Calculated properties

When NbCuGa2 [P4/mmm] is calculated with r2SCAN, the pressure coefficient dω/dp of the highest optical phonon is 3.3 cm-1/GPa, the Grüneisen parameter γi of the highest-wavenumber mode is 1.94, the min. Grüneisen γ (modes ≥ 50 cm-1) is 1.6 and the bulk modulus B is 151 GPa.
When BaIrO4 [P-1] is calculated with r2SCAN, the pressure coefficient dω/dp of the highest optical phonon is 5.1 cm-1/GPa, the Grüneisen parameter γi of the highest-wavenumber mode is 0.39 and the bulk modulus B is 59 GPa.